First-principles data

| compound | space group | case | functional | remark | result | observed |
|---|---|---|---|---|---|---|
| MgGdGa | P-62m | - | PBEsol+U | - | calculated VBM–CBM gap 0.00 eV | - |
| InLi3Se2 | Cmme | - | rSCAN | doubtful: it includes the strain energy of another functional's geometry | ΔHf -0.80 eV/atom | - |
| Ga5AlAs3Sb3 | R3 | - | PBEsol | - | ΔHf -0.17 eV/atom | - |
| CdSnSe2 | R-3m | - | PET-OMat-S (machine-learned potential) | - | lowest zone-center optical phonon frequency (negative if imaginary) 41.19 1/cm | - |
| RbLuSeTe | Pmm2 | on the lattice of CsLuSeTe | PBE | doubtful | hole conductivity effective mass (directional harmonic mean) 0.909 m₀ | - |
| GeC5Si2 | Cm | - | MACE-MPA-0 (machine-learned potential) | - | volume per atom 9.7 Å³/atom | - |
| Ge2SSe3 | C2 | (001)-plane biaxial strain: -1.2% | r²SCAN | - | volume per atom 26.8 Å³/atom | - |
| Ni8CN | Fm-3m | - | r²SCAN | - | magnetization M 0.42 μB/atom | - |
| purple plague (AuAl2) | Fm-3m | - | PET-OMat-S (machine-learned potential) | - | polycrystalline longitudinal elastic wave velocity vl 3.329 km s⁻¹; shear sound speed (polycrystalline) 0.658 km s⁻¹; Debye temperature (elastic) 84.75 K | Debye temperature = 297 K (CaF2 type, calorimetric, from 1.4-4.2 K heat capacity, low-temperature calorimetry) |
| Sc2GeSiO7 | Cm | -3% biaxial strain in the (001) plane | PBEsol | - | volume per atom 11.6 Å³/atom | - |
| BaPbHf2O6 | Pmm2 | - | HSE06 | - | calculated minimum direct energy gap 4.979 eV | - |
| BaSrFeH6 | F-43m | keeping the BaCaFeH6 lattice | PBEsol | doubtful | static k value 10.9 | - |
| Sr2ZrSnO6 | P4/mmm | - | WC | doubtful: it includes the strain energy of another functional's geometry | ΔHf -2.84 eV/atom | - |
| In3BP4 | R3m | - | PBEsol | - | ΔHf 0.06 eV/atom | - |
| In3PAs2 | Pmm2 | - | MACE-MPA-0 (machine-learned potential) | without LO-TO splitting | highest optical phonon frequency at Γ 311 1/cm | - |
| TaHfC2 | P4/mmm | - | PBE | without LO-TO splitting | highest optical phonon frequency at Γ 628 1/cm | - |
| LiMgMnF6 | C2/c | - | PBE+U | - | volume per atom 11.1 Å³/atom | - |
| V3Ru2Rh3 | Pbam | - | PBE | - | ΔHf -0.29 eV/atom | - |
| Ta2Ru2IrCo3 | C2/m | (001)-plane biaxial strain: +0.75% | PBEsol | - | largest Ru–ligand distance in the first coordination shell 2.683 Å; strain perpendicular to the (001) plane -0.424 % | - |
| YInN2 | P4/mmm | under uniaxial strain of +2% in the [110] direction | PBE | - | strain energy per atom 3.347 meV per atom; uniaxial normal stress (compression negative) 3.962 GPa | - |
| ilmenite-type ZnMnO3 | - | - | PBE+U | - | magnetization M 0.60 μB/atom | - |
| TiSe2 | - | atomically thin sheet, biaxial strain ε∥ = +2% | PBE | doubtful | mean density of states in a window of roughly ±0.2 eV centred on EF 0.221 states/eV per atom | - |
| BiVSe4 | Cm | - | PBE+D3(BJ) | - | lattice constant a 11.80 Å; lattice constant b 3.551 Å; c 6.744 Å; mass per unit volume 6.907 g/cm³; average nearest-neighbour interatomic distance 2.550 Å; lattice angle β of the conventional cell 101.6 deg | - |
| inverse Heusler Mn2CoAl | - | - | r²SCAN | - | largest local magnetic moment (spin contribution) 3.538 μ_B | - |
| Bi3AlO6 | R3 | - | PBEsol | doubtful: the cell is unstable against strain in DFT | elastic stiffness constant C44 38.06 GPa; VRH Poisson's ratio 0.374; polycrystalline longitudinal elastic wave velocity vl 4.122 km s⁻¹; shear sound speed (polycrystalline) 1.849 km s⁻¹; Debye temperature (elastic) 254.6 K | - |
| delta-FeSe | - | (0001)-plane biaxial strain: +0.75% | revTPSS | - | magnetization M 1.26 μB/atom | - |
| TiSiC2 | P3m1 | - | PET-OMat-S (machine-learned potential) | without LO-TO splitting | highest optical phonon frequency at Γ 821 1/cm | - |
| Ru2AsTe | Pmm2 | - | LDA | - | calculated VBM–CBM gap 0.00 eV | - |
| In2PSb | R3m | - | PBEsol | - | B0 51 GPa | - |
| KLaZr2O6 | Pmm2 | - | PBE | - | volume per atom 14.5 Å³/atom | - |
| WS2 | - | atomically thin sheet, biaxial strain ε∥ = +1% | PBE | - | lowest zone-center optical phonon frequency (negative if imaginary) 283.8 1/cm | - |
| InGa2AlSb4 | R3m | +2% biaxial strain in the (11-20) plane | PBE+D3 | - | strain energy per atom 7.508 meV per atom; average in-plane stress (σxx + σyy)/2 (tensile > 0) 1.851 GPa | - |